Calculated properties

We ran DD-PBE0 on HSE06 geometries on the La_Hf–Sc_Hf pair in monoclinic HfO2 (charge -1, spin 1/2, about C1 symmetry, nucleus: Hf with 7 O at 2.02 to 2.30 Å, 3.82 Å from the atom with the most spin) (remark: this charge is never the stable one; the isotropic part lacks core polarization) and found that its A_iso(¹⁷⁷Hf) is 0.85 MHz and its axial part (A∥ − A_iso)/2 of the ¹⁷⁷Hf hyperfine tensor is 2.13 MHz.